the gas-phase dissociative ionization e⁻ + PH2(iPr) → PH2⁺ + iPr + 2 e⁻ by CCSD(T)//ωB97X-D3(BJ) (remark: not checked against measurements) => minimum energy thermochemically required for the reaction at 0 K 12.63 eV
isolated Sb atom on defective free-standing ML 1H-MoS2 (one V_S, upper S sublayer) by r²SCAN+rVV10 (remark: not checked against measurements) => energy barrier for penetration through the sheet from above, measured from the landing site 7.78 eV, out-of-plane diffusion barrier across the sheet from the bottom side, from the landing site 5.08 eV
α-cristobalite SiO2(101) with 4.9 Q³ silanols/nm², O atom (in H3O3Si; bonded to H and O; accepting an H bond from O, donating an H bond to O) of the adsorbed product of the step O-SiH3* + O3 → O-SiH2(OOOH)* (earlier: SiH3(NiPr2) binds at O-H and loses NiPr2 as HNiPr2), adsorption density 0.61 nm⁻² by r²SCAN ΔSCF on r²SCAN+rVV10 geometries (remark: not checked against measurements; the product may have lower forms; less sure, as electrons probably drifted into a level that the hole pulls down) => O 1s binding energy shift relative to O bonded to O in gas-phase O3 -2.09 eV, screening contribution to the O 1s binding energy shift vs. O bonded to O in gaseous O3 -1.21 eV
gaseous IrClBr2, name: dibromochloroiridium by ωB97M-V//ωB97X-D3(BJ) (remark: not checked against measurements) => first vertical ionization energy 9.52 eV, vertical first electron affinity 3.32 eV